{"compound": "KNaBeGeBr6", "space_group": "R3", "system": "on the lattice of KNaBeGeCl6", "method": "DFT-HSE06", "electron effective mass [m_e]": 0.97}
{"compound": "cubic RuNb₃", "space_group": "Pm3̄n", "system": "-1% uniaxial strain along [111]", "method": "r2SCAN+rVV10", "calculated band gap [eV]": 0.0}